Simulation summary

interstitial F at the coincidence interface of B20 CoSi(001) with Ta-terminated WC-type TaN(0001), solute coverage 1 atom per 1.54 nm², 8:21 coincidence cell, 0° rotation, TaN strained -0.5% and -1.5% / RPBE (remark: not checked against measurements; an idealized interface, with no sites tried inside the TaN; the interface was relaxed in a higher electronic state) / segregation energy of the most favorable segregation site, with respect to an interstitial site in bulk CoSi (negative for binding): -4.02 eV
regular Si-O bond near the interface of orthorhombic Hf0.5Zr0.5O2(100) on amorphous SiO2, 0.6 Å into the amorphous SiO2 from interface 1, total charge 0, reaction: among the atoms of Si-O + HF, a step that breaks Hf-O, Hf-O, Si-O, Si-F and O-H and forms Hf-O, Hf-O, Si-F, Si-O and O-H / r2SCAN+rVV10 (remark: one path at one site in one model; a more direct path may be much lower; may include a change elsewhere in the stack; more than one step, with one saddle converged; not checked against measurements) / TS energy referenced to the separated reactants, neutral site and gas-phase HF: 0.90 eV
amorphous InGaZnO_x (In/Ga/Zn molar ratio 2/1/3), 12 O atoms (those within 4 Å of the defect) at interstitial H (charge -1; as H on metal; nearest metals Zn at 1.6 Å, Zn at 1.7 Å, In at 2.9 Å, In at 3.1 Å and Zn at 3.3 Å) / DFT (r2SCAN) (remark: not checked against measurements; a learned potential made the glass; usually not the lowest form at this charge; without the cell's charged background, about 0.2 eV higher per unit of positive charge) / mean O 1s binding energy shift in the initial-state approximation, relative to the same atoms without the defect: -0.14 eV
orthorhombic CaAg [Cmcm, No. 63], monocrystalline with (001) top facet, current flow in the plane of that facet and normal to [100], zero surface specularity / r2SCAN + a Boltzmann size-effect model (remark: not checked against measurements; its bulk resistivity comes from a calculation that missed its lab check) / resistivity of a 5 nm wide square wire at 295 K: 48.7 micro-ohm cm / resistivity of a 10 nm wide square wire at 295 K: 31.4 micro-ohm cm / resistivity of a 20 nm wide square wire at 295 K: 22.2 micro-ohm cm
H-covered Si(001)-2×1, with one Ge atom just under the site, reaction SiH4(g) + H* → SiH3* + H2(g) (exchange with a surface group; the molecule's Si atom gives one of its own H atoms to the leaving group, and takes the surface's) at a surface Si atom, 2.36 nm² cell / r2SCAN+rVV10 (remark: not checked against measurements) / reactant adsorption energy (negative if bound): -0.19 eV / E_rxn (separated products vs. separated reactants): -0.17 eV / reaction energy from separated reactants to adsorbed products, before desorption: -0.19 eV / desorption energy of the gaseous product: 0.02 eV
substitutional Ge at the Ta site 1.3 Å below the Al-terminated Al3Ta(110) surface, off-site relaxation of Ge / BEEF-vdW on rescaled rev-vdW-DF2 geometries (remark: the same calculation in rev-vdW-DF2 missed its lab check on pure metals) / substitution energy of Ge for Ta relative to bulk Ge and bulk Ta: 1.95 eV / energy of segregation from the corresponding site 4.0 Å deep to this site (negative if favorable): -0.46 eV
gas-phase reaction Mo(OMe)6 + NH3 → Mo(NH2)(OMe)5 + MeOH / transition-state theory on ωB97M-V//PBE0-D3(BJ) (remark: not checked against measurements; the barrier from the reactants' complex may be much higher) / log10 of the pseudo-first-order rate constant in s⁻¹ at 100 Pa of co-reactant and 200 °C: -8.2 / log10 of the pseudo-first-order rate constant in s⁻¹ at 100 Pa of co-reactant and 300 °C: -6.5 / log10 of the pseudo-first-order rate constant in s⁻¹ at 100 Pa of co-reactant and 400 °C: -5.3
gaseous OsBr2, name: osmium dibromide / B2GP-PLYP-D3(BJ)//ωB97X-D3(BJ) (remark: not checked against measurements) / vertical ionization energy: 9.01 eV / first adiabatic ionization energy: 8.98 eV / vertical EA: 2.81 eV / electron affinity E(optimized neutral) − E(optimized anion): 2.85 eV / anion VDE: 2.91 eV
O solute at the bcc Mo Σ17(530)[001] STGB, boundary loaded with 1.15 solute atoms per nm² / DFT (r2SCAN) (remark: this method missed its lab check) / solute segregation energy from its most stable site in bulk Mo to the most favourable segregation site (negative for exothermic segregation): -2.30 eV
amorphous In-Ga-Zn oxide (In:Ga:Zn = 3:2:1), In atom (with a share of the trapped electrons; neighbours O at 2.10, 2.16, 2.22 and 2.31 Å; nearest metal In at 2.82 Å; 5.3 Å from the defect) at interstitial H (charge -1; as a hydroxyl; nearest metals In at 2.6 Å, In at 2.7 Å, In at 2.9 Å, In at 2.9 Å and Ga at 3.2 Å) / HSE06 on r2SCAN geometries (remark: such values missed their lab check, which had only other elements; a learned potential made the glass; it may ionize in a larger cell; metals trap two of the electrons, and in HSE06 such forms are almost never as stable as charge +1) / ¹¹⁵In quadrupolar coupling constant C_Q: 400 MHz / ηQ: 0.62
Cu [Fm-3m], P migration by the interstitial mechanism, under 1 bar each of PH3 and H2, as if the solution stayed dilute and no compound formed / RPBE + harmonic transition-state theory on rescaled r2SCAN geometries and vibrations (remark: not checked against measurements) / log10 permeability in atoms/(m·s) at 100 °C: -13.5 / log10 permeability in atoms/(m·s) at 400 °C: 3.0 / log10 permeability in atoms/(m·s) at 800 °C: 10.8
gaseous AlMe(AsH3), name: (arsine)(methyl)aluminium / binary-encounter-Bethe (BEB) theory on Hartree-Fock orbitals with an ωB97M-V threshold (remark: not checked against measurements) / total ionization cross section at an incident electron energy of 50 eV: 12.5 Å² / total ionization cross section at an incident electron energy of 70 eV: 12.3 Å² / total ionization cross section at an incident electron energy of 100 eV: 11.3 Å² / total ionization cross section at an incident electron energy of 200 eV: 8.20 Å² / total ionization cross section at an incident electron energy of 500 eV: 4.51 Å² / total ionization cross section at an incident electron energy of 1000 eV: 2.66 Å²
t-ZrO2, Zn at the Zr position (Zn_Zr), at the chemical-potential limit giving the lowest formation energy, Δμ(Zn) = -2.18 eV, Δμ(Zr) = -8.96 eV (elemental references) / r2SCAN with HSE06 band edges (remark: not checked against measurements) / defect formation energy at the valence band maximum (q = +3): 0.29 eV / defect formation energy at the valence band maximum (q = +2): 1.28 eV / defect formation energy at the valence band maximum (q = +1): 2.26 eV / defect formation energy at the valence band maximum (q = 0): 3.15 eV / defect formation energy at the valence band maximum (q = -1): 5.08 eV / defect formation energy at the valence band maximum (q = -2): 6.15 eV
amorphous Al2O3 with 7.2 OH per 100 Å² of surface, reaction O-H* + MoCl5 → O-MoCl4* + HCl at a full inhibitor layer of phenol (bound by phenol + OH* → C6H5O* + H2O; 3.6 per nm²), less one molecule per cell,, supercell area 1.11 nm², p_gas = 10 Pa / transition-state theory on HSE06-D3(BJ)//r2SCAN+rVV10 (remark: not checked against measurements; one patch of a glass that a learned potential made; the slab has a lower form; with estimated vibrations) / log₁₀ of the net reaction rate per surface site (s⁻¹) at 250 °C, side reactions ignored: 2.2 / log₁₀ of the net reaction rate per surface site (s⁻¹) at 400 °C, side reactions ignored: 2.4 / log₁₀ of the net reaction rate per surface site (s⁻¹) at 550 °C, side reactions ignored: 1.9
second transition structure in the reaction where the NH2O⁻ anion cleaves the Si–N bond of Si(NH2)3–N(SiH3)2 (a molecular model of silicon nitride) in water, 3 further explicit waters, etchant at 1 mol/L, associative path; at this point: Si-N breaks / B3LYP-D4/C-PCM / silicon–nitrogen separation along the bond to the leaving group: 2.687 Å / imaginary frequency (absolute value): 74 cm^-1
cyclohexa-1,3-diene on the Ru(10-11) surface, 1.59 nm² cell, chd: 1,3-cyclohexadiene / r2SCAN+rVV10//rev-vdW-DF2 (remark: not checked against measurements) / average adsorption energy per adsorbate at a coverage of 1.3 nm⁻² (negative if bound): -3.15 eV / average adsorption energy per adsorbate at a coverage of 1.9 nm⁻² (negative if bound): -3.07 eV / average adsorption energy per adsorbate at a coverage of 3.8 nm⁻² (negative if bound): -2.10 eV